Computed values

K3WS4 (space group I-43m), neutral W vacancy, 32-atom cell, from the pure elements; r2SCAN+SOC; energy of formation 4.52 eV